| Compound | Symmetry | Case | Method | Lowest zone-center optical phonon frequency (negative if imaginary) [1/cm] |
|---|---|---|---|---|
| rhombohedral F$_{6}$NiPt | R$\bar{3}$, rhombohedral | - | r²SCAN | 158.3 |
| TiNbRu3Ga | Amm2 | -3% uniaxial strain along [001] | GGA-PBEsol | 129.2 |
| hexagonal CHf$_{2}$Si | P6$_{3}$/mmc, hexagonal | - | r²SCAN | 64.47 |
| LiSr2AgP2 | P-6m2 | - | MACE-MPA-0 (machine-learned potential) | 82.48 |